{"formula": "Ge7C", "sg": "P-43m, No. 215", "case": "point defect Cu_i^×, periodic cell with 32 atoms", "xc": "DFT (r2SCAN)", "remark": "doubtful", "average DOS within approximately ±0.4 eV of the Fermi level [states/eV per atom]": 0.153}
{"formula": "ordered Sn0.25Ge0.75", "sg": "P63mc, No. 186", "xc": "DFT (LDA)", "average DOS within approximately ±0.4 eV of the Fermi level [states/eV per atom]": 0.113}
{"formula": "Si6C5Ge", "sg": "Pmm2, No. 25", "xc": "DFT (r2SCAN)", "average DOS within approximately ±0.4 eV of the Fermi level [states/eV per atom]": 0.074}
{"formula": "ε-FeSi-type nickel monosilicide", "case": "point defect Ga_Si, 1 of 16 replaced", "xc": "DFT (r2SCAN)", "remark": "doubtful: the average over energy may be far from the value at the Fermi level itself, and can even change the other way", "average DOS within approximately ±0.4 eV of the Fermi level [states/eV per atom]": 0.332}